Computed values

According to DFT-r2SCAN, Ba4Pt11In(01-12) surface (space group R3m) has a specific surface energy of 1.0 J/m2.

According to r²SCAN+rVV10, the (100) surface of PbLa2Te4 (space group I-42d) has a specific surface energy of 0.5 J/m2.